DFT results

| compound | case | theory | remark | result |
|---|---|---|---|---|
| bare Ru(0001) | reaction NMe2* + H* → HNMe2 (ligand's removal by adsorbed hydrogen; following HNMe2 → NMe2* + H*), 1.01 nm² cell | rev-vdW-DF2//r2SCAN+rVV10 | not checked against measurements | activation barrier 1.35 eV; reverse barrier (from the adsorbed products) 1.12 eV; overall barrier (largest rise from any state to a later one, desorption included) 1.62 eV |
| H:Si₀.₇₅Ge₀.₂₅(001)-2×1 | reaction H* + H* → H2(g) (recombinative desorption) at neighbouring atoms of two dimers in one row (Si-H and Si-H), 2.41 nm² cell | RPBE//r2SCAN+rVV10 | r2SCAN+rVV10 missed its lab check on barriers; one random arrangement of the alloy | activation barrier 2.13 eV; reverse barrier (from the adsorbed products) 0.00 eV; overall barrier (largest rise from any state to a later one, desorption included) 2.14 eV |
| hydroxylated α-Al2O3(0001), with 15.3 bridging OH per nm² | reaction O-H* + (O)2AlCl* → (O)3Al* + HCl (later ligand exchange; following O-H* + AlCl3 → O-AlCl2* + HCl and then O-H* + O-AlCl2* → (O)2AlCl* + HCl; the grafted Al is bonded to two O and one OH of the surface), 1.37 nm² cell | r2SCAN+rVV10 | this method missed its lab check on barriers; the products lie above the transition state; the saddle covers only part of the step | activation barrier 1.49 eV; overall barrier (largest rise from any state to a later one, desorption included) 2.16 eV |
| β-Si₃N₄(0001) surface with 6.0 NH₂/nm² and 6.0 NH/nm² | reaction N-AlMe2* + NH3 → N-AlMe(NH2)* + CH4 (co-reactant's ligand exchange; following N-H* + AlMe3 → N-AlMe2* + CH4; the grafted Al is bonded to one N and two NH2 of the surface), 1.50 nm² cell | HSE06-D3(BJ)//r2SCAN+rVV10 | r2SCAN+rVV10 missed its lab check on barriers | activation barrier (from the adsorbed state) 1.65 eV; transition-state energy (relative to the separated reactants) 1.23 eV; reverse barrier (from the adsorbed products) 2.25 eV |